With BLYP, we obtain for a sheet of BiSbTe3 an average in-plane Young's modulus Y_2D of 49.49 N/m.
With DFT (PBEsol), we obtain for InAlAsP (Pmm2) (keeping the InGaAsP lattice) a theoretical minimum direct band gap of 1.030 eV.
With DFT (PBE), we obtain for LaYAl2O6 (I-42m) (+2% biaxial strain in the (100) plane) a conduction-band effective mass of 0.65 m₀.
With DFT (PBE), we obtain for CuPdNiGa (F-43m) (pressurized to 10 GPa) a cell parameter a of 5.833 Å, a density of 9.984 g/cm³, an average nearest-neighbour interatomic distance of 2.526 Å, a shortest center-to-vertex distance in the Ga coordination polyhedron of 2.526 Å, a longest Ga–X distance (X = first-shell neighbor) of 2.526 Å and a volume change of -5.319 %.